We ran r2SCAN meta-GGA on a dilute Pb solute in HfTiC2 (R-3m) and found that its heat of solution of Pb is 6.15 eV, its heat of solution of Pb at saturation is 6.15 eV and its change of volume by one atom of Pb is 21.2 Å³.